Task: estimate the LDA result for a neutral In-on-Ga antisite (site 2 of 4) in InGa4AlN6 (P3m1) (36-atom cell).
Answer: theoretical widest gap near the Fermi level 0.871 eV and theoretical gap between filled and empty levels 0.871 eV